Simulation summary

The (111) surface plane of c-Si (hydrogen-terminated film, 15.7 Å thick) was studied in DFT (LDA), where its E_surf with the bulk solid and H2 molecules as reference states equals 0.015 J/m².
LiBC5 [Amm2, No. 38] was studied in DFT-PBE, where its volume equals 9 Å^3/atom.
The (11-20) surface of TiTaRu4Al2 [R-3m] (8.6 Å film) was studied in DFT (r2SCAN) (remark: doubtful: it includes the strain energy of another functional's geometry), where its surface energy σ equals 2.7 J/m².
Within HSE06@PBE, the (110) surface plane of ZrSiO4 [F-43m, No. 216] (5.8 Å slab) is found to have a computed min. direct gap of 3.052 eV.
ordered Hf0.5Ti0.5Cl4 [P2, No. 3] was studied in PBE+D3(BJ), where its formation energy equals -1.8 eV/atom.
Cr substituting for Ta in TaVS4 [P-6m2] (1 in 4) was studied in SevenNet-l3i5 (machine-learned potential) (remark: doubtful: it includes the strain energy of another functional's geometry), where its energy of substitution equals 1.4 eV.
ordered W0.5Mo0.5O2 [Cm, No. 8] was studied in DFT (r2SCAN), where its computed energy gap equals 0.9 eV.
A neutral Sn vacancy defect (VSn) in TaSnSe4 [P2/m, No. 10] (24-atom host supercell, chemical potentials taken from the elemental phases) was studied in MACE-MPA-0 (machine-learned potential) (remark: doubtful: it includes the strain energy of another functional's geometry), where its energy of formation equals 1.4 eV.
The (001) surface plane of scheelite LuVO4 (11.0 Å slab) was studied in SCAN, where its ionisation energy equals 7.8 eV.
As substituting for Si in fluorite-type CoSi2 [Fm-3m] (1 in 16) was studied in DFT (LDA), where its density of states within about 0.4 eV of the Fermi energy equals 0.351 states/eV per atom.
Within PET-MAD-S 1.6 (machine-learned potential), a Si-on-Al substitution (SiAl) (site 2 of 3) in Ga4Al3As7 [Cm, No. 8] (1/6 substitution) is found to have an energy of substitution of 1.2 eV.
Within DFT-PBEsol, a neutral Mg vacancy defect (VMg) (6-fold site) in ordered Mg0.5Zn0.5 [P6_3/mmc, No. 194] (zinc-rich, 36 atoms/cell) is found to have an energy of formation of 0.3 eV.